Computed values

In the lab, undoped TiS2 (1T, P-3m1) shows a band gap of 0.17 eV. Calculations on a Ni substitutional on Ti (Ni_Ti) in 1T-TiS₂ (1/9 substitution) with PBE0 yield a computed widest gap near the Fermi level of 1.202 eV and a computed gap between filled and empty levels of 1.202 eV.
With r²SCAN, we obtain for neutral H in an interstitial position (Hᵢ) in BaZrSiO₅ [C2/c] (cell size N_atoms = 32) a computed widest gap near the Fermi level of 2.779 eV and a computed gap between filled and empty levels of 2.779 eV.
With HISS, we obtain for Cd₄SnGeO₈ [C2/m] a computed widest gap near the Fermi level of 2.741 eV and a computed gap between filled and empty levels of 2.741 eV.
Calculations on an Al substitutional on Rh (Al_Rh) in CuRhF₆ [R-3] (1/4 substitution) with PBEsol yield a computed widest gap near the Fermi level of 1.441 eV and a computed gap between filled and empty levels of 0.000 eV.